{"formula": "Bi2As4Se6Te3", "case": "2D sheet", "xc": "LDA", "valence band maximum below the vacuum level [eV]": 5.8}
{"formula": "ordered InSe0.5S0.5", "case": "2D sheet", "xc": "HSE06@PBE", "remark": "doubtful", "valence band maximum below the vacuum level [eV]": 6.6}